Computed values

## clean (010)-oriented NiSi surface (Pnma convention, b shorter than a and c), surface Si atom (bonded to 4 Ni and Si, and to C of the adsorbate; 0.2 Å above the adsorbate-free surface's top heavy atom) beside reacted ZnMe2 (split into CH3Zn (on Ni and Si) and CH3 (on Si)), coverage 0.89 per nm²
RPBE ΔSCF on r2SCAN+rVV10 geometries results
remark: its lab check passed, but had no case like this; the thin slab distorts; the surface is metastable, as it has a lower form; other products may be lower
Si 2p3/2 core-level binding energy relative to EF (calibrated against one experimental peak): 99.45 eV
Si 2p3/2 BE shift from the substrate signal: -0.22 eV

## amorphous SiO2 with 4.1 OH/nm², (cyclopentadienyl)trimethoxohafnium adsorbed on a full inhibitor layer of bis(dimethylamino)dimethylsilane (bound by SiMe2(NMe2)2 + H* → SiC4H12N* + C2H7N; 2.1 per nm²), 1.45 nm² cell
optB88-vdW//r2SCAN+rVV10 results
remark: not checked against measurements; one patch of a glass that a learned potential made; the slab has a lower form
molecular adsorption energy (negative if bound): -1.04 eV

## zinc-blende InAs (space group F-43m), interstitial N, in the growth that favours it most, with chemical potentials relative to the elements of -1.03 eV for N
r2SCAN+rVV10 with HSE06 band edges results
remark: a lower state may be missing; not checked against measurements
formation energy at the VBM for charge state +1: 3.70 eV
formation energy at the VBM for charge state 0: 3.99 eV
formation energy at the VBM for charge state -1: 5.01 eV
formation energy (EF = Eg/2): 3.91 eV

## gaseous tetrafluorooxotungsten (WOF4), O atom (bonded to W), isolated molecule
r2SCAN+rVV10 results
O-W bond distance: 1.68 angstrom

## surface dissociation step CHCCHC* + * → CCHCC* + H* on Al/Ir-terminated IrAl(110)
harmonic transition-state theory on rev-vdW-DF2 results
remark: this method missed its lab check on barriers; a much lower path may exist
200 °C forward rate constant, log10(k/s⁻¹): 1.3
300 °C forward rate constant, log10(k/s⁻¹): 3.5
400 °C forward rate constant, log10(k/s⁻¹): 5.1
log10 kb (s⁻¹ per site, unit coverages) at 300 °C: 4.7

## clean (-111) face of HfO2 in the monoclinic phase, surface O atom (bonded to 2 Hf, and to Ga of the adsorbate; level with the adsorbate-free surface's top heavy atom) beside intact adsorbed GaEt3, coverage 0.76 per nm²
HSE06 ΔSCF on r2SCAN+rVV10 geometries results
remark: its lab check passed, but had no case like this
O 1s binding energy (referenced to the vacuum level of the adsorbate-free surface, calibrated to one measured line): 534.84 eV
O 1s BE shift from the substrate signal: -0.64 eV

## the reaction CH3C(N)NCH2O* → CH3C(N)NCHO* + H* on Cu(111)
optB88-vdW//rev-vdW-DF2 results
remark: the same calculation in rev-vdW-DF2 missed its lab check
intrinsic activation energy of the surface step, from the adsorbed reactant: 0.79 eV

## Mo on free-standing graphene with a 21.8° tilt GB (5-7 defects)
RPBE on r2SCAN+rVV10 geometries results
remark: the same calculation in r2SCAN+rVV10 missed its lab check
depth of the deepest binding site below the free-atom energy (positive if bound): 0.18 eV
penetration transition-state energy vs. free atom: 3.48 eV
ΔE at the most stable site, relative to an adatom on the defect-free sheet: -0.36 eV
transition-state energy of through-layer migration, adatom on the pristine layer as reference: 3.31 eV